First-principles data

A (0001) slab of trigonal LiSc$_{7}$B$_{8}$O$_{4}$ (P$\bar{3}$m1) was studied in r2SCAN meta-GGA, where its work function equals 2.42 eV.

Within DFT (PBEsol), LiSc4B4O2N (P-3m1) is found to have a density of 3.77 g/cm³, an energy above competing phases of 29 meV/atom and a states at Fermi level of 0.18 per eV per atom.

Rb3KBa4Ti4Nb4O24 (Cm) was studied in r2SCAN meta-GGA, where its formation energy equals -3.06 eV per atom.

Within r2SCAN meta-GGA, rhombohedral MgGaF$_{3}$ (R3m) is found to have a net magnetic moment of 0.00 μB per atom.

Within r2SCAN meta-GGA, a (01$\bar{1}$8) slab of rhombohedral RbSn$_{2}$P$_{2}$ (R$\bar{3}$m) is found to have a surface energy of 0.42 J/m².

Within r2SCAN meta-GGA, rhombohedral Y$_{2}$ThRu$_{6}$ (R$\bar{3}$m) is found to have a bulk modulus of 174 GPa.

hexagonal NaTaSe$_{2}$ (P6$_{3}$/mmc) was studied in HSE06 hybrid DFT, where its calculated least direct gap equals 1.66 eV and its calculated band gap with spin-orbit coupling equals 0.87 eV.

Within r2SCAN, from the Fermi surface, orthorhombic Tm$_{2}$NiSn$_{6}$ (Cmmm) is found to have a mean plasma frequency of 4.60 eV.